Simulation summary

Ni9PtFeMn (#99), under +4.5% shear between [001] and [110] / PBE / density of states within about 0.4 eV of the Fermi level 1.091 states/eV per atom / spin polarisation near the Fermi level -38.59 % / largest spin moment on one atom 3.136 μB
ordered Sc0.25In0.75N (#8), (001)-plane biaxial strain: +0.8% / PBEsol / mean electron effective mass 0.11 electron masses
Ag3Cd3Sn2 (Pmm2), +1.5% shear strain between [001] and [100] / PET-OMAD-S (machine-learned potential) (remark: doubtful: it relaxed to a cell whose proportions differ from the given one's by over 8%) / energy relative to the unstrained cell 0.165 meV/atom / shear stress 0.173 GPa
ordered LiTa0.5Nb0.5O3 (#146), (10-10)-plane biaxial strain: +2.25% / HSE06@PBE / calculated band gap 5.97 eV
NiCoSrBaO5 (#47), (100)-plane biaxial strain: -1.5% / PBE / net magnetic moment 0.46 μB per atom
TaLi2SbO6 (#148) / PBE / mean electron effective mass 0.63 electron masses
ordered Zr0.5Ti0.5N (#187) / PBEsol / formation energy -1.83 eV per atom
Fe2Mn (#164), (10-10)-plane biaxial strain: +0.75% / PBE / net magnetic moment 1.72 μB per atom
Hf4CN3 (#12), (001)-plane biaxial strain: -3% / PBE / longest distance from C to its first shell of neighbours 2.260 Å / strain normal to the (001) plane 1.935 %
ordered Mg0.75Cd0.25O (#221) / PBEsol / lattice constant a 4.395 Å / density 4.875 g/cm³ / mean distance to the nearest neighbour 2.198 Å / shortest distance from Cd to its first shell of neighbours 2.198 Å / longest distance from Cd to its first shell of neighbours 2.198 Å
ordered CuS0.5Se0.5 (#156), (0001)-plane biaxial strain: +2% / PBEsol / strain normal to the (0001) plane -0.967 %
NiCoGe4 (#166), uniaxial [0001] strain of +1%, laterally clamped / PBEsol / calculated band gap 0.00 eV